HgS [P6₃mc, No. 186], Al replacing Hg (AlHg) (site 2 of 3), 1 in every 18 substituted
functional: r2SCAN
substitution energy: -2.0 eV

WTa, thin film exposing the (100) face, thickness ≈ 8 Å, V substituted for the outermost Ta
functional: PBE
density of states within about 0.2 eV of the Fermi level: 1.163 states/eV per atom
spin polarisation near the Fermi level: 25.36 %
largest spin moment on one atom: 1.297 μB

4H-Ag [P6₃/mmc, No. 194], (0001) surface plane, 4.7 Å slab
functional: PBEsol
mean distance to the nearest neighbour: 2.872 Å
distance between the film's outermost nuclei: 2.353 Å
shortest distance between two atoms: 2.872 Å

ZrHfCN [Pmn2₁, No. 31], (100) surface plane, 8.1 Å slab
functional: PBE
density of states within about 0.2 eV of the Fermi level: 0.462 states/eV per atom

Al₃PAs₂ [Cm, No. 8], Cd replacing Al (CdAl) (site 2 of 6), 1 in every 18 substituted
functional: PBE
substitution energy: 1.7 eV

SrFe2As2 [I4/mmm], (100) surface, 6.0 Å film
functional: PBE
density of states within about 0.2 eV of the Fermi level: 0.873 states/eV per atom
spin polarisation near the Fermi level: -12.52 %
largest spin moment on one atom: 2.214 μB

ZnSnSe₂ [R3m, No. 160]
functional: PBEsol+D3
volume: 26 Å³/atom

TiBr₄ [C2/c, No. 15], S replacing Br (SBr) (1-fold site), 6.25% S doping
functional: LDA
theoretical widest gap near the Fermi level: 0.932 eV
theoretical gap between filled and empty levels: 0.170 eV